First-principles data

Q: What does DD-PBE0 on HSE06 geometries give for V_Si-H_i in diamond cubic Si (Fd-3m) (net charge 0, electron spin 1/2, roughly Cs local symmetry)?
A: The integrated spin density summed over all H sites is 0.05 electrons and the integrated spin density summed over all Si sites is 0.95 electrons.

Task: estimate the DFT-r2SCAN result for NiSi (Pnma) (MnP-type structure, axes b < a < c, in biaxial tension in (001), equal strains in the plane, free along its normal).
Answer: relative volume change at 10% biaxial strain 6.0 %, relative volume change at 11.2% biaxial strain 6.0 %, relative volume change at 11.7% biaxial strain 6.2 %, relative volume change at 12% biaxial strain 6.3 %, relative volume change at 12.5% biaxial strain 6.6 % and relative volume change at 13% biaxial strain 6.9 %

Task: estimate the r2SCAN-D4//ωB97X-D3(BJ) result for the gas-phase ion-pair formation e⁻ + CuCl(py) → Cu(py)⁺ + Cl⁻ + e⁻ (py: pyridine) (remark: not checked against measurements).
Answer: thermochemical threshold at 0 K 7.23 eV

Task: estimate the PBE0-D3(BJ) result for the gas-phase reaction GaF3(OH2) → GaF3 + H2O.
Answer: length of the Ga-O bond to the dissociating ligand before dissociation 2.042 angstrom, Σ(Wiberg-Mayer bond orders) to the leaving ligand 0.34, reciprocal of the compliance constant of the bond that breaks 104 N/m, Σq_Bader over the atoms of the leaving ligand, reactant state 0.10 e and electronic dissociation energy with fragments kept at their geometries in the reactant 122 kJ/mol

Task: estimate the DFT-r2SCAN result for a Zn atom (bonded to 5 O; 3.72 Å from the defect) at an O vacancy holding one H (charge -1; as H on metal; the missing O was bonded to 2 In and 1 Zn; nearest metals In at 2.0 Å, In at 2.1 Å, Zn at 2.4 Å, Ga at 2.8 Å and Ga at 2.9 Å) in amorphous form of InGaZnO4 (remark: such values missed their lab check; a learned potential made the glass; metals trap two of the electrons, and in HSE06 such forms are almost never as stable as charge +1).
Answer: C_Q(⁶⁷Zn) 20.7 MHz and η (EFG) 0.10

Task: estimate the r2SCAN+rVV10 result for the reaction Hf(NMe2)4 → C8H23HfN4* + H* (by C-H scission; Hf(NMe2)4 = tetrakis(dimethylamido)hafnium) at a full inhibitor layer of CF3COOH (bound by CF3COOH → C2O2F3* + ½ H2; 6.1 per nm²) on clean Cu(111) (slab cell with a surface area of 1.48 nm²) (remark: not checked against measurements; a higher saddle may lie on the way; a surface atom is drawn up, over an unknown barrier; an unconfirmed saddle; the inhibitors move aside, over an unknown barrier).
Answer: TS energy relative to separated reactants 2.24 eV

Q: What does DFT-PBEsol give for wurtzite AlN alloyed with Y at 50% of the cation sites (zero pressure, one Al24Y24N48 SQS) (remark: the same calculation in r2SCAN+rVV10 missed its lab check)?
A: The thickness-extensional coupling factor squared, k_t² is 23.8 %.

Task: estimate the r2SCAN+rVV10 on r2SCAN geometries result for brittle cleavage along a (111) sheet of Nb solutes occupying Al lattice sites in Al (Fm-3m) (Γ_Nb = 3.63 nm⁻² (1 per 4 primitive 2D cells), cell charge q = 0, cleaved between atomic planes spaced by 2.30 Å) (remark: not checked against measurements).
Answer: change in rigid work of separation per Nb atom relative to the pure crystal 0.55 eV, σ_max of the rigid traction–separation curve (estimated at the r²SCAN peak position) 15.9 GPa and relative change in peak traction compared with the pure crystal, estimated at the r2SCAN peak opening 13.5 %